DFT-HSE06 gives Pb3SnTe4 (P4/mmm) a theoretical direct band gap of 0.65 eV.